Relaxed structures from a DFT study of H at the Σ19 (331)[1-10] symmetric tilt grain boundary in fcc Cu

They can include metastable forms and reference structures, such as a clean host or a free molecule. Learned potentials proposed many of the starting structures, and made any amorphous part.

A periodic cell (Cu224H), relaxed in r2SCAN with the first 40 atoms held:
225
Lattice="10.1135 0 0 5.0567 11.0209 0 0 0 23.4153" pbc="T T T"
Cu 6.321 10.588 0.041
Cu 8.849 10.588 0.041
Cu 11.377 10.588 0.041
Cu 13.906 10.588 0.041
Cu 3.793 7.366 0.924
Cu 6.321 7.366 0.924
Cu 8.849 7.366 0.924
Cu 11.377 7.366 0.924
Cu 2.528 1.456 1.102
Cu 5.057 1.456 1.102
Cu 7.585 1.456 1.102
Cu 10.113 1.456 1.102
Cu 3.793 3.481 1.735
Cu 6.321 3.481 1.735
Cu 8.849 3.481 1.735
Cu 11.377 3.481 1.735
Cu 5.057 9.271 1.764
Cu 7.585 9.271 1.764
Cu 10.113 9.271 1.764
Cu 12.641 9.271 1.764
Cu 2.528 3.761 21.651
Cu 5.057 3.761 21.651
Cu 7.585 3.761 21.651
Cu 10.113 3.761 21.651
Cu 6.321 8.992 21.681
Cu 8.849 8.992 21.681
Cu 11.377 8.992 21.681
Cu 13.906 8.992 21.681
Cu 5.057 6.966 22.313
Cu 7.585 6.966 22.313
Cu 10.113 6.966 22.313
Cu 12.641 6.966 22.313
Cu 1.264 1.856 22.492
Cu 3.793 1.856 22.492
Cu 6.321 1.856 22.492
Cu 8.849 1.856 22.492
Cu 3.793 5.078 23.374
Cu 6.321 5.078 23.374
Cu 8.849 5.078 23.374
Cu 11.377 5.078 23.374
Cu 5.056 5.628 2.31
Cu 7.584 5.628 2.311
Cu 10.112 5.628 2.311
Cu 12.641 5.628 2.311
Cu 1.262 0.128 2.716
Cu 3.791 0.128 2.715
Cu 6.319 0.128 2.716
Cu 8.847 0.128 2.715
Cu 3.79 7.696 3.337
Cu 6.319 7.696 3.337
Cu 8.847 7.696 3.338
Cu 11.375 7.696 3.338
Cu 2.527 2.152 3.483
Cu 5.055 2.152 3.483
Cu 7.583 2.152 3.483
Cu 10.112 2.152 3.483
Cu 3.791 4.239 4.114
Cu 6.319 4.239 4.114
Cu 8.847 4.239 4.114
Cu 11.376 4.239 4.115
Cu 5.054 9.69 4.281
Cu 7.583 9.69 4.281
Cu 10.111 9.69 4.281
Cu 12.639 9.69 4.281
Cu 5.054 6.252 4.915
Cu 7.583 6.252 4.915
Cu 10.112 6.252 4.915
Cu 12.64 6.252 4.915
Cu 1.262 0.685 5.144
Cu 3.79 0.685 5.144
Cu 6.318 0.684 5.145
Cu 8.847 0.685 5.144
Cu 3.79 8.256 5.848
Cu 6.319 8.257 5.847
Cu 8.847 8.256 5.849
Cu 11.375 8.256 5.849
Cu 2.526 2.743 5.854
Cu 5.054 2.742 5.853
Cu 7.582 2.742 5.854
Cu 10.111 2.743 5.854
Cu 3.789 4.802 6.556
Cu 6.318 4.803 6.556
Cu 8.846 4.802 6.556
Cu 11.374 4.803 6.556
Cu 5.054 10.258 6.784
Cu 7.582 10.258 6.784
Cu 10.11 10.259 6.784
Cu 12.639 10.259 6.783
Cu 5.055 6.822 7.412
Cu 7.582 6.822 7.412
Cu 10.111 6.822 7.415
Cu 12.639 6.822 7.415
Cu 1.261 1.246 7.59
Cu 3.79 1.246 7.59
Cu 6.318 1.246 7.593
Cu 8.846 1.246 7.59
Cu 2.526 3.337 8.224
Cu 5.055 3.335 8.222
Cu 7.58 3.335 8.222
Cu 10.109 3.336 8.225
Cu 6.319 8.815 8.362
Cu 8.847 8.818 8.362
Cu 11.376 8.819 8.361
Cu 13.905 8.818 8.362
Cu 3.793 5.363 8.977
Cu 6.318 5.359 8.981
Cu 8.843 5.363 8.977
Cu 11.374 5.361 8.981
Cu 5.051 10.878 9.398
Cu 7.582 10.878 9.397
Cu 10.11 10.878 9.396
Cu 12.638 10.878 9.396
Cu 5.052 7.238 9.922
Cu 7.581 7.238 9.921
Cu 10.109 7.242 9.923
Cu 12.637 7.242 9.923
Cu 1.259 2.016 9.959
Cu 3.791 2.011 9.97
Cu 6.315 2.009 9.978
Cu 8.84 2.011 9.97
Cu 5.052 4.041 10.605
Cu 7.58 4.041 10.605
Cu 2.53 4.058 10.603
Cu 10.102 4.058 10.604
Cu 6.314 9.119 10.787
Cu 8.841 9.129 10.785
Cu 11.37 9.136 10.784
Cu 13.9 9.13 10.784
Cu 1.267 0.357 11.717
Cu 3.819 0.391 11.737
Cu 8.828 0.392 11.737
Cu 6.313 5.943 11.661
Cu 3.787 5.951 11.66
Cu 8.84 5.952 11.66
Cu 11.369 5.955 11.658
Cu 6.324 0.406 11.752
H 1.262 1.987 12.238
Cu 3.809 3.687 12.645
Cu 6.322 3.668 12.639
Cu 8.835 3.689 12.645
Cu 11.379 3.717 12.66
Cu 5.051 9.54 12.813
Cu 7.587 9.54 12.813
Cu 10.115 9.536 12.813
Cu 12.637 9.536 12.813
Cu 2.538 1.748 13.456
Cu 10.106 1.748 13.456
Cu 5.057 1.751 13.458
Cu 7.588 1.751 13.457
Cu 3.791 7.525 13.457
Cu 6.32 7.526 13.454
Cu 8.849 7.525 13.457
Cu 11.377 7.523 13.461
Cu 2.532 5.391 14.046
Cu 5.061 5.393 14.042
Cu 7.58 5.393 14.042
Cu 10.109 5.391 14.047
Cu 6.321 10.868 14.433
Cu 8.848 10.889 14.412
Cu 11.378 10.887 14.415
Cu 13.908 10.889 14.411
Cu 3.788 3.311 15.048
Cu 6.321 3.313 15.049
Cu 8.855 3.311 15.048
Cu 11.378 3.324 15.072
Cu 5.055 8.859 15.199
Cu 7.588 8.859 15.199
Cu 10.113 8.865 15.197
Cu 12.644 8.865 15.197
Cu 3.792 6.773 15.838
Cu 6.321 6.776 15.839
Cu 8.85 6.773 15.837
Cu 11.377 6.777 15.84
Cu 2.526 1.32 15.983
Cu 5.057 1.32 15.985
Cu 7.585 1.32 15.985
Cu 10.116 1.32 15.983
Cu 2.531 4.76 16.64
Cu 5.056 4.753 16.629
Cu 7.587 4.753 16.629
Cu 10.112 4.76 16.64
Cu 6.321 10.325 16.86
Cu 8.849 10.329 16.852
Cu 11.377 10.329 16.852
Cu 13.906 10.329 16.852
Cu 1.264 2.747 17.565
Cu 3.792 2.749 17.561
Cu 6.321 2.749 17.559
Cu 8.849 2.749 17.56
Cu 5.055 8.266 17.568
Cu 7.586 8.266 17.569
Cu 10.113 8.268 17.567
Cu 12.641 8.268 17.567
Cu 3.793 6.203 18.276
Cu 6.32 6.199 18.271
Cu 8.848 6.203 18.275
Cu 11.377 6.204 18.277
Cu 2.528 0.748 18.495
Cu 5.055 0.749 18.495
Cu 7.585 0.749 18.495
Cu 10.112 0.749 18.495
Cu 2.528 4.181 19.133
Cu 5.057 4.181 19.131
Cu 7.584 4.182 19.131
Cu 10.113 4.181 19.133
Cu 6.319 9.757 19.302
Cu 8.848 9.757 19.301
Cu 11.376 9.758 19.3
Cu 13.905 9.758 19.301
Cu 5.056 7.666 19.934
Cu 7.582 7.666 19.935
Cu 10.112 7.668 19.935
Cu 12.64 7.668 19.934
Cu 1.264 2.188 20.077
Cu 3.792 2.188 20.076
Cu 6.321 2.188 20.075
Cu 8.849 2.188 20.077
Cu 3.792 5.64 20.699
Cu 6.32 5.639 20.699
Cu 8.849 5.64 20.699
Cu 11.377 5.64 20.7
Cu 2.528 0.12 21.102
Cu 5.056 0.12 21.103
Cu 7.585 0.12 21.104
Cu 10.113 0.12 21.102

A periodic cell (Cu224H), relaxed in r2SCAN with the first 40 atoms held:
225
Lattice="10.1135 0 0 5.0567 11.0209 0 0 0 23.4153" pbc="T T T"
Cu 6.321 10.588 0.041
Cu 8.849 10.588 0.041
Cu 11.377 10.588 0.041
Cu 13.906 10.588 0.041
Cu 3.793 7.366 0.924
Cu 6.321 7.366 0.924
Cu 8.849 7.366 0.924
Cu 11.377 7.366 0.924
Cu 2.528 1.456 1.102
Cu 5.057 1.456 1.102
Cu 7.585 1.456 1.102
Cu 10.113 1.456 1.102
Cu 3.793 3.481 1.735
Cu 6.321 3.481 1.735
Cu 8.849 3.481 1.735
Cu 11.377 3.481 1.735
Cu 5.057 9.271 1.764
Cu 7.585 9.271 1.764
Cu 10.113 9.271 1.764
Cu 12.641 9.271 1.764
Cu 2.528 3.761 21.651
Cu 5.057 3.761 21.651
Cu 7.585 3.761 21.651
Cu 10.113 3.761 21.651
Cu 6.321 8.992 21.681
Cu 8.849 8.992 21.681
Cu 11.377 8.992 21.681
Cu 13.906 8.992 21.681
Cu 5.057 6.966 22.313
Cu 7.585 6.966 22.313
Cu 10.113 6.966 22.313
Cu 12.641 6.966 22.313
Cu 1.264 1.856 22.492
Cu 3.793 1.856 22.492
Cu 6.321 1.856 22.492
Cu 8.849 1.856 22.492
Cu 3.793 5.078 23.374
Cu 6.321 5.078 23.374
Cu 8.849 5.078 23.374
Cu 11.377 5.078 23.374
Cu 5.056 5.626 2.31
Cu 7.584 5.627 2.311
Cu 10.112 5.628 2.308
Cu 12.641 5.628 2.308
Cu 1.263 0.125 2.712
Cu 3.791 0.126 2.716
Cu 6.319 0.127 2.716
Cu 8.848 0.126 2.716
Cu 3.79 7.692 3.337
Cu 6.319 7.691 3.337
Cu 8.847 7.691 3.337
Cu 11.375 7.693 3.338
Cu 2.526 2.15 3.477
Cu 5.055 2.151 3.483
Cu 7.584 2.151 3.483
Cu 10.112 2.15 3.477
Cu 3.791 4.239 4.113
Cu 6.319 4.237 4.117
Cu 8.848 4.239 4.113
Cu 11.376 4.24 4.11
Cu 5.055 9.681 4.279
Cu 7.582 9.681 4.279
Cu 10.111 9.685 4.282
Cu 12.639 9.685 4.282
Cu 5.056 6.248 4.917
Cu 7.583 6.248 4.917
Cu 10.111 6.248 4.915
Cu 12.64 6.248 4.916
Cu 1.262 0.677 5.131
Cu 3.79 0.68 5.14
Cu 6.319 0.681 5.145
Cu 8.849 0.68 5.14
Cu 2.526 2.744 5.839
Cu 10.111 2.744 5.838
Cu 3.79 8.247 5.849
Cu 8.848 8.247 5.849
Cu 5.054 2.742 5.853
Cu 7.584 2.741 5.853
Cu 6.319 8.243 5.852
Cu 11.375 8.249 5.852
Cu 3.792 4.803 6.558
Cu 6.319 4.802 6.562
Cu 8.844 4.803 6.558
Cu 11.375 4.803 6.554
Cu 5.053 10.245 6.776
Cu 7.583 10.245 6.775
Cu 10.111 10.252 6.784
Cu 12.639 10.252 6.784
Cu 5.052 6.811 7.426
Cu 7.586 6.811 7.426
Cu 10.11 6.814 7.419
Cu 12.642 6.814 7.419
Cu 1.261 1.239 7.548
Cu 3.788 1.241 7.576
Cu 6.318 1.243 7.589
Cu 8.847 1.242 7.576
Cu 2.531 3.337 8.203
Cu 5.057 3.336 8.222
Cu 7.58 3.336 8.222
Cu 10.105 3.337 8.203
Cu 6.32 8.806 8.36
Cu 8.847 8.809 8.364
Cu 11.376 8.809 8.363
Cu 13.905 8.809 8.364
Cu 3.786 5.348 9.003
Cu 8.852 5.349 9.002
Cu 6.319 5.356 8.998
Cu 11.375 5.356 8.986
Cu 5.047 10.859 9.379
Cu 7.588 10.858 9.379
Cu 10.113 10.866 9.392
Cu 12.635 10.866 9.392
Cu 1.259 1.943 9.874
Cu 3.806 1.986 9.94
Cu 8.826 1.987 9.941
Cu 5.053 7.242 9.935
Cu 7.58 7.242 9.935
Cu 10.108 7.239 9.925
Cu 12.639 7.239 9.926
Cu 6.316 1.999 9.966
Cu 2.533 4.012 10.619
Cu 5.051 4.018 10.616
Cu 7.583 4.019 10.616
Cu 10.102 4.013 10.62
Cu 6.314 9.14 10.784
Cu 8.845 9.136 10.789
Cu 11.371 9.13 10.79
Cu 13.897 9.136 10.789
H 11.376 2.971 11.222
Cu 1.267 0.411 11.746
Cu 3.794 0.417 11.747
Cu 6.323 0.411 11.746
Cu 8.852 0.417 11.747
Cu 3.779 5.933 11.66
Cu 6.314 5.933 11.662
Cu 8.849 5.933 11.66
Cu 11.37 5.976 11.658
Cu 3.813 3.689 12.674
Cu 6.323 3.674 12.652
Cu 8.832 3.689 12.674
Cu 11.379 3.744 12.73
Cu 5.055 9.559 12.81
Cu 7.583 9.559 12.81
Cu 10.112 9.554 12.812
Cu 12.64 9.553 12.812
Cu 3.797 7.536 13.442
Cu 6.321 7.537 13.441
Cu 8.844 7.536 13.442
Cu 2.534 1.762 13.483
Cu 5.058 1.752 13.461
Cu 7.587 1.752 13.461
Cu 10.111 1.762 13.482
Cu 11.377 7.539 13.461
Cu 5.063 5.405 14.048
Cu 7.579 5.405 14.048
Cu 2.537 5.414 14.061
Cu 10.105 5.414 14.061
Cu 6.322 10.898 14.416
Cu 8.85 10.893 14.419
Cu 11.378 10.892 14.419
Cu 13.907 10.893 14.418
Cu 3.792 3.32 15.066
Cu 6.322 3.317 15.055
Cu 8.851 3.32 15.066
Cu 11.378 3.319 15.086
Cu 5.06 8.871 15.192
Cu 7.585 8.871 15.192
Cu 10.112 8.869 15.196
Cu 12.646 8.869 15.196
Cu 3.796 6.787 15.838
Cu 6.322 6.788 15.837
Cu 8.848 6.787 15.837
Cu 11.378 6.787 15.847
Cu 2.529 1.32 16
Cu 5.057 1.324 15.99
Cu 7.585 1.324 15.989
Cu 10.113 1.32 15.999
Cu 2.531 4.769 16.646
Cu 5.059 4.765 16.634
Cu 7.585 4.766 16.633
Cu 10.112 4.769 16.645
Cu 6.321 10.331 16.854
Cu 8.85 10.331 16.855
Cu 11.378 10.332 16.854
Cu 13.906 10.331 16.854
Cu 1.264 2.753 17.57
Cu 3.792 2.754 17.566
Cu 6.321 2.755 17.562
Cu 8.849 2.754 17.565
Cu 5.056 8.273 17.567
Cu 7.585 8.273 17.567
Cu 10.113 8.273 17.569
Cu 12.642 8.273 17.569
Cu 3.794 6.209 18.277
Cu 6.321 6.207 18.273
Cu 8.848 6.209 18.277
Cu 11.377 6.209 18.281
Cu 2.528 0.749 18.502
Cu 10.112 0.749 18.502
Cu 5.056 0.751 18.497
Cu 7.585 0.751 18.496
Cu 2.529 4.186 19.137
Cu 5.057 4.186 19.133
Cu 7.585 4.186 19.133
Cu 10.113 4.186 19.136
Cu 6.32 9.759 19.301
Cu 8.849 9.759 19.302
Cu 11.377 9.76 19.302
Cu 13.905 9.76 19.302
Cu 5.055 7.669 19.934
Cu 7.583 7.669 19.934
Cu 10.111 7.67 19.935
Cu 12.641 7.67 19.936
Cu 1.264 2.19 20.078
Cu 3.793 2.191 20.077
Cu 6.321 2.191 20.076
Cu 8.849 2.191 20.077
Cu 3.792 5.642 20.701
Cu 6.32 5.642 20.699
Cu 8.848 5.641 20.701
Cu 11.377 5.642 20.702
Cu 2.528 0.12 21.105
Cu 5.056 0.121 21.103
Cu 7.585 0.121 21.103
Cu 10.113 0.12 21.106

A periodic cell (Cu224H), relaxed in r2SCAN with the first 40 atoms held:
225
Lattice="10.1135 0 0 5.0567 11.0209 0 0 0 23.4153" pbc="T T T"
Cu 6.321 10.588 0.041
Cu 8.849 10.588 0.041
Cu 11.377 10.588 0.041
Cu 13.906 10.588 0.041
Cu 3.793 7.366 0.924
Cu 6.321 7.366 0.924
Cu 8.849 7.366 0.924
Cu 11.377 7.366 0.924
Cu 2.528 1.456 1.102
Cu 5.057 1.456 1.102
Cu 7.585 1.456 1.102
Cu 10.113 1.456 1.102
Cu 3.793 3.481 1.735
Cu 6.321 3.481 1.735
Cu 8.849 3.481 1.735
Cu 11.377 3.481 1.735
Cu 5.057 9.271 1.764
Cu 7.585 9.271 1.764
Cu 10.113 9.271 1.764
Cu 12.641 9.271 1.764
Cu 2.528 3.761 21.651
Cu 5.057 3.761 21.651
Cu 7.585 3.761 21.651
Cu 10.113 3.761 21.651
Cu 6.321 8.992 21.681
Cu 8.849 8.992 21.681
Cu 11.377 8.992 21.681
Cu 13.906 8.992 21.681
Cu 5.057 6.966 22.313
Cu 7.585 6.966 22.313
Cu 10.113 6.966 22.313
Cu 12.641 6.966 22.313
Cu 1.264 1.856 22.492
Cu 3.793 1.856 22.492
Cu 6.321 1.856 22.492
Cu 8.849 1.856 22.492
Cu 3.793 5.078 23.374
Cu 6.321 5.078 23.374
Cu 8.849 5.078 23.374
Cu 11.377 5.078 23.374
Cu 5.056 5.628 2.31
Cu 7.584 5.629 2.311
Cu 10.112 5.628 2.311
Cu 12.641 5.629 2.309
Cu 1.262 0.127 2.714
Cu 3.791 0.128 2.717
Cu 6.319 0.129 2.717
Cu 8.848 0.127 2.714
Cu 3.79 7.697 3.338
Cu 6.318 7.696 3.337
Cu 8.847 7.698 3.338
Cu 11.375 7.698 3.338
Cu 2.527 2.153 3.482
Cu 5.055 2.153 3.484
Cu 7.583 2.153 3.482
Cu 10.112 2.153 3.48
Cu 3.791 4.242 4.114
Cu 6.319 4.242 4.114
Cu 8.847 4.242 4.113
Cu 11.376 4.241 4.113
Cu 5.054 9.689 4.283
Cu 7.583 9.69 4.282
Cu 10.111 9.691 4.284
Cu 12.639 9.689 4.282
Cu 5.055 6.253 4.917
Cu 7.583 6.255 4.915
Cu 10.111 6.254 4.915
Cu 12.64 6.255 4.915
Cu 1.262 0.685 5.138
Cu 3.79 0.686 5.146
Cu 6.319 0.686 5.146
Cu 8.847 0.686 5.138
Cu 2.527 2.748 5.85
Cu 7.581 2.747 5.85
Cu 10.111 2.75 5.846
Cu 3.79 8.257 5.85
Cu 6.319 8.257 5.849
Cu 5.054 2.747 5.854
Cu 8.848 8.257 5.852
Cu 11.374 8.256 5.851
Cu 3.789 4.806 6.559
Cu 6.319 4.806 6.559
Cu 8.844 4.809 6.554
Cu 11.377 4.809 6.554
Cu 5.054 10.262 6.785
Cu 7.583 10.26 6.784
Cu 10.11 10.262 6.789
Cu 12.637 10.26 6.784
Cu 5.054 6.825 7.416
Cu 7.58 6.825 7.418
Cu 10.111 6.819 7.417
Cu 12.641 6.825 7.418
Cu 1.265 1.257 7.572
Cu 3.79 1.254 7.591
Cu 6.317 1.254 7.591
Cu 8.842 1.256 7.572
Cu 2.525 3.341 8.224
Cu 5.053 3.343 8.224
Cu 7.582 3.34 8.224
Cu 10.11 3.344 8.215
Cu 6.32 8.817 8.367
Cu 8.849 8.813 8.363
Cu 11.373 8.813 8.363
Cu 13.902 8.817 8.366
Cu 3.791 5.367 8.986
Cu 6.316 5.367 8.986
Cu 8.845 5.364 8.982
Cu 11.376 5.364 8.982
Cu 5.053 10.852 9.344
Cu 7.596 10.872 9.381
Cu 10.109 10.883 9.396
Cu 12.622 10.872 9.381
Cu 5.052 7.245 9.933
Cu 7.584 7.24 9.933
Cu 10.108 7.242 9.936
Cu 12.633 7.241 9.934
Cu 1.287 2.022 9.96
Cu 3.791 2.013 9.976
Cu 6.311 2.013 9.976
Cu 8.817 2.021 9.96
Cu 2.525 4.048 10.609
Cu 5.052 4.045 10.607
Cu 7.58 4.048 10.609
Cu 10.109 4.064 10.606
H 10.113 1.08 10.74
Cu 6.318 9.131 10.791
Cu 8.843 9.144 10.785
Cu 11.369 9.145 10.784
Cu 13.895 9.133 10.79
Cu 3.786 5.941 11.665
Cu 6.313 5.941 11.664
Cu 8.84 5.943 11.669
Cu 11.372 5.943 11.669
Cu 1.29 0.407 11.785
Cu 3.796 0.415 11.753
Cu 6.32 0.415 11.753
Cu 8.824 0.407 11.786
Cu 3.795 3.659 12.638
Cu 6.32 3.659 12.637
Cu 8.848 3.665 12.643
Cu 11.38 3.665 12.643
Cu 5.054 9.529 12.818
Cu 7.585 9.542 12.813
Cu 10.111 9.546 12.812
Cu 12.637 9.542 12.813
Cu 5.057 1.748 13.471
Cu 2.533 1.755 13.48
Cu 7.581 1.756 13.481
Cu 10.114 1.763 13.51
Cu 3.789 7.521 13.455
Cu 6.322 7.521 13.454
Cu 8.849 7.527 13.454
Cu 11.376 7.527 13.454
Cu 2.529 5.384 14.035
Cu 5.056 5.384 14.033
Cu 7.583 5.385 14.034
Cu 10.113 5.386 14.033
Cu 6.32 10.884 14.418
Cu 8.849 10.885 14.422
Cu 11.377 10.884 14.421
Cu 13.907 10.884 14.418
Cu 3.794 3.316 15.054
Cu 6.32 3.316 15.053
Cu 8.848 3.319 15.059
Cu 11.379 3.319 15.059
Cu 5.058 8.858 15.2
Cu 7.586 8.86 15.197
Cu 10.114 8.861 15.196
Cu 12.643 8.86 15.197
Cu 3.793 6.771 15.835
Cu 6.321 6.771 15.834
Cu 8.849 6.771 15.832
Cu 11.378 6.771 15.833
Cu 2.527 1.319 15.993
Cu 5.056 1.32 15.99
Cu 7.585 1.319 15.993
Cu 10.113 1.316 16.003
Cu 2.529 4.757 16.635
Cu 5.057 4.756 16.633
Cu 7.585 4.757 16.634
Cu 10.113 4.758 16.636
Cu 6.321 10.325 16.854
Cu 8.849 10.326 16.855
Cu 11.378 10.326 16.855
Cu 13.905 10.325 16.854
Cu 3.792 2.75 17.564
Cu 6.32 2.75 17.564
Cu 1.264 2.75 17.566
Cu 8.849 2.75 17.566
Cu 5.056 8.264 17.569
Cu 7.585 8.264 17.566
Cu 10.113 8.264 17.565
Cu 12.641 8.264 17.566
Cu 3.792 6.201 18.274
Cu 6.32 6.202 18.274
Cu 8.849 6.202 18.274
Cu 11.377 6.202 18.274
Cu 2.527 0.747 18.499
Cu 5.056 0.747 18.497
Cu 7.584 0.747 18.499
Cu 10.113 0.746 18.502
Cu 2.529 4.183 19.134
Cu 5.057 4.182 19.133
Cu 7.585 4.183 19.133
Cu 10.113 4.184 19.134
Cu 6.32 9.755 19.3
Cu 8.849 9.756 19.301
Cu 11.377 9.756 19.301
Cu 13.905 9.755 19.3
Cu 5.055 7.666 19.935
Cu 7.583 7.666 19.934
Cu 10.112 7.667 19.933
Cu 12.64 7.666 19.934
Cu 1.264 2.189 20.078
Cu 3.792 2.189 20.077
Cu 6.32 2.189 20.077
Cu 8.849 2.189 20.078
Cu 3.792 5.64 20.7
Cu 6.32 5.64 20.7
Cu 8.848 5.64 20.7
Cu 11.377 5.641 20.7
Cu 2.528 0.119 21.104
Cu 5.056 0.12 21.104
Cu 7.585 0.119 21.104
Cu 10.113 0.119 21.105

A periodic cell (Cu224H), relaxed in r2SCAN with the first 40 atoms held:
225
Lattice="10.1135 0 0 5.0567 11.0209 0 0 0 23.4153" pbc="T T T"
Cu 6.321 10.588 0.041
Cu 8.849 10.588 0.041
Cu 11.377 10.588 0.041
Cu 13.906 10.588 0.041
Cu 3.793 7.366 0.924
Cu 6.321 7.366 0.924
Cu 8.849 7.366 0.924
Cu 11.377 7.366 0.924
Cu 2.528 1.456 1.102
Cu 5.057 1.456 1.102
Cu 7.585 1.456 1.102
Cu 10.113 1.456 1.102
Cu 3.793 3.481 1.735
Cu 6.321 3.481 1.735
Cu 8.849 3.481 1.735
Cu 11.377 3.481 1.735
Cu 5.057 9.271 1.764
Cu 7.585 9.271 1.764
Cu 10.113 9.271 1.764
Cu 12.641 9.271 1.764
Cu 2.528 3.761 21.651
Cu 5.057 3.761 21.651
Cu 7.585 3.761 21.651
Cu 10.113 3.761 21.651
Cu 6.321 8.992 21.681
Cu 8.849 8.992 21.681
Cu 11.377 8.992 21.681
Cu 13.906 8.992 21.681
Cu 5.057 6.966 22.313
Cu 7.585 6.966 22.313
Cu 10.113 6.966 22.313
Cu 12.641 6.966 22.313
Cu 1.264 1.856 22.492
Cu 3.793 1.856 22.492
Cu 6.321 1.856 22.492
Cu 8.849 1.856 22.492
Cu 3.793 5.078 23.374
Cu 6.321 5.078 23.374
Cu 8.849 5.078 23.374
Cu 11.377 5.078 23.374
Cu 5.056 5.629 2.311
Cu 7.584 5.629 2.311
Cu 10.111 5.627 2.31
Cu 12.642 5.627 2.309
Cu 1.262 0.128 2.718
Cu 3.791 0.129 2.718
Cu 6.319 0.128 2.713
Cu 8.847 0.128 2.718
Cu 3.79 7.699 3.339
Cu 6.319 7.698 3.34
Cu 8.847 7.698 3.339
Cu 11.375 7.694 3.335
Cu 2.527 2.151 3.485
Cu 5.055 2.154 3.482
Cu 7.584 2.154 3.482
Cu 10.111 2.151 3.485
Cu 3.793 4.239 4.115
Cu 6.319 4.242 4.116
Cu 8.845 4.239 4.116
Cu 11.376 4.24 4.112
Cu 5.055 9.691 4.284
Cu 7.582 9.69 4.284
Cu 10.112 9.69 4.283
Cu 12.637 9.69 4.283
Cu 10.11 6.249 4.912
Cu 12.642 6.249 4.912
Cu 5.055 6.255 4.918
Cu 7.584 6.255 4.918
Cu 1.263 0.685 5.149
Cu 3.791 0.686 5.149
Cu 6.319 0.691 5.134
Cu 8.847 0.686 5.149
Cu 11.376 8.243 5.841
Cu 2.523 2.748 5.852
Cu 5.052 2.744 5.855
Cu 7.585 2.745 5.855
Cu 10.114 2.749 5.852
Cu 3.791 8.256 5.854
Cu 6.319 8.258 5.854
Cu 8.846 8.256 5.854
Cu 3.79 4.806 6.558
Cu 6.318 4.804 6.558
Cu 8.847 4.807 6.558
Cu 11.375 4.809 6.555
Cu 5.056 10.261 6.794
Cu 7.58 10.261 6.794
Cu 10.094 10.252 6.774
Cu 12.655 10.252 6.775
Cu 5.058 6.82 7.42
Cu 7.58 6.82 7.42
Cu 10.108 6.823 7.417
Cu 12.643 6.823 7.417
Cu 1.261 1.254 7.595
Cu 3.776 1.26 7.594
Cu 6.318 1.288 7.586
Cu 8.86 1.26 7.594
H 11.378 10.575 8.142
Cu 2.522 3.346 8.223
Cu 5.051 3.341 8.229
Cu 7.585 3.342 8.229
Cu 10.114 3.346 8.224
Cu 6.32 8.814 8.372
Cu 8.833 8.807 8.375
Cu 11.376 8.776 8.382
Cu 13.919 8.806 8.375
Cu 3.791 5.364 8.983
Cu 6.319 5.363 8.986
Cu 8.846 5.364 8.984
Cu 11.375 5.368 8.984
Cu 5.055 10.884 9.401
Cu 7.581 10.884 9.402
Cu 10.092 10.895 9.458
Cu 12.658 10.897 9.459
Cu 5.056 7.236 9.945
Cu 7.577 7.237 9.946
Cu 10.103 7.236 9.939
Cu 12.644 7.235 9.939
Cu 1.259 2.018 9.977
Cu 3.786 2.023 9.979
Cu 6.316 2.037 10.005
Cu 8.847 2.023 9.98
Cu 2.523 4.049 10.606
Cu 10.111 4.049 10.606
Cu 5.049 4.057 10.611
Cu 7.584 4.057 10.611
Cu 6.314 9.143 10.791
Cu 8.841 9.134 10.796
Cu 11.371 9.106 10.822
Cu 13.901 9.132 10.797
Cu 3.795 0.415 11.749
Cu 8.853 0.415 11.749
Cu 3.783 5.938 11.673
Cu 6.314 5.934 11.678
Cu 8.846 5.938 11.674
Cu 11.371 5.937 11.67
Cu 1.267 0.416 11.751
Cu 6.324 0.408 11.759
Cu 3.793 3.649 12.634
Cu 6.322 3.645 12.632
Cu 8.852 3.649 12.634
Cu 11.38 3.65 12.633
Cu 5.058 9.554 12.817
Cu 7.581 9.554 12.817
Cu 10.107 9.556 12.822
Cu 12.645 9.556 12.822
Cu 3.793 7.531 13.45
Cu 8.848 7.531 13.45
Cu 11.377 7.532 13.447
Cu 2.53 1.741 13.468
Cu 5.058 1.741 13.471
Cu 7.588 1.741 13.471
Cu 10.115 1.741 13.468
Cu 6.321 7.53 13.452
Cu 2.528 5.383 14.026
Cu 5.056 5.381 14.026
Cu 7.585 5.381 14.026
Cu 10.114 5.383 14.026
Cu 6.322 10.885 14.428
Cu 8.848 10.886 14.428
Cu 11.378 10.885 14.429
Cu 13.908 10.886 14.428
Cu 3.793 3.311 15.049
Cu 6.322 3.311 15.048
Cu 8.851 3.311 15.048
Cu 11.379 3.311 15.047
Cu 5.059 8.859 15.198
Cu 7.587 8.86 15.198
Cu 10.115 8.859 15.199
Cu 12.643 8.859 15.199
Cu 3.793 6.769 15.827
Cu 6.322 6.769 15.829
Cu 8.85 6.769 15.827
Cu 11.378 6.769 15.827
Cu 2.528 1.32 15.994
Cu 5.057 1.32 15.994
Cu 7.585 1.32 15.994
Cu 10.114 1.32 15.993
Cu 2.529 4.754 16.627
Cu 5.057 4.754 16.627
Cu 7.586 4.753 16.627
Cu 10.114 4.754 16.627
Cu 6.321 10.325 16.859
Cu 8.85 10.325 16.858
Cu 11.378 10.325 16.859
Cu 13.906 10.325 16.858
Cu 1.265 2.751 17.563
Cu 3.792 2.75 17.563
Cu 6.321 2.751 17.563
Cu 8.85 2.751 17.563
Cu 5.057 8.262 17.565
Cu 7.585 8.262 17.565
Cu 10.113 8.262 17.565
Cu 12.642 8.262 17.565
Cu 3.792 6.199 18.269
Cu 6.321 6.199 18.27
Cu 8.849 6.199 18.269
Cu 11.377 6.199 18.269
Cu 2.528 0.748 18.499
Cu 5.056 0.748 18.5
Cu 7.585 0.748 18.499
Cu 10.113 0.748 18.499
Cu 2.529 4.183 19.132
Cu 5.057 4.183 19.132
Cu 7.585 4.183 19.131
Cu 10.113 4.183 19.132
Cu 6.32 9.755 19.302
Cu 8.848 9.755 19.302
Cu 11.377 9.755 19.302
Cu 13.905 9.755 19.301
Cu 5.055 7.665 19.932
Cu 7.583 7.665 19.933
Cu 10.111 7.665 19.933
Cu 12.64 7.665 19.932
Cu 1.264 2.19 20.077
Cu 3.792 2.19 20.077
Cu 6.321 2.19 20.077
Cu 8.849 2.19 20.077
Cu 3.792 5.64 20.698
Cu 6.321 5.64 20.698
Cu 8.849 5.64 20.698
Cu 11.377 5.64 20.698
Cu 2.528 0.12 21.103
Cu 5.057 0.119 21.104
Cu 7.585 0.12 21.103
Cu 10.113 0.12 21.103
